Simulation summary

formula; space group; system; functional; remark; result
(100)-oriented orthorhombic Si2GeSn surface; Ama2, No. 40; film thickness: 8.0 Å, termination: H; HLE17; -; electron affinity 4.48 eV
Hf-Zn compound Hf2Zn3; -; thin film exposing the (001) face, thickness: approx. 8 Å; HISS; -; work function 4.48 eV
tetragonal Cu-Al compound Cu5Al11; P4mm, No. 99; Pt_{Cu} center (site 2 of 5), 20% Pt doping; MS2; -; density of states within about 0.4 eV of the Fermi level 0.349 states/eV per atom
hexagonal CrN2 (chromium nitride); P-6m2, No. 187; -; PBEsol+DMFT; -; "largest lasting moment of a d shell in the paramagnet 0.000 μB; largest instantaneous moment of a d shell 1.814 μB"
orthorhombic Rh-Ag-Au compound RhAg5Au3; Imm2, No. 44; -; r2SCAN meta-GGA; -; volume 16.9 Å³/atom
CdZn2STe2; Imm2; Cl substituting for S, 1 in 5; WC; doubtful: it includes the strain energy of another functional's geometry; substitution energy 0.97 eV
(100)-oriented monoclinic Ta-W-Mo compound Ta4W3Mo4 surface; C2/m, No. 12; film 14.3 angstroms in thickness; PBEsol+DMFT; -; "largest lasting moment of a d shell in the paramagnet 0.078 μB; largest instantaneous moment of a d shell 1.746 μB; mass enhancement of the quasiparticles 1.032"
(100)-oriented tetragonal Na2LiPSe4 surface; I-4, No. 82; film 10.7 angstroms in thickness; r2SCAN meta-GGA; -; electron affinity 3.78 eV
CaGeO3 wollastonite; -; Sr_{Ca} center (site 3 of 3), on 1 of 6 sublattice sites; r²SCAN0; -; "calculated widest gap near the Fermi level 6.632 eV; calculated gap between filled and empty levels 6.632 eV"
orthorhombic BeCdSe2 (beryllium cadmium selenide); Pmn21, No. 31; (100) surface plane, film 5.8 angstroms in thickness; HISS; -; electron affinity 3.34 eV
tetragonal Mn2GeSe4; I-42m, No. 121; -; SevenNet-0 (machine-learned potential); not the ground state; "shear modulus (Hill average) 12.13 GPa; Young's modulus (Hill average) 31.48 GPa; elastic constant C11 35.45 GPa; elastic constant C12 16.85 GPa; elastic constant C13 22.84 GPa; elastic constant C33 39.67 GPa"
orthorhombic In5P2Sb3; Immm, No. 71; -; r²SCAN+SOC; -; density of states within about 0.2 eV of the Fermi level 0.498 states/eV per atom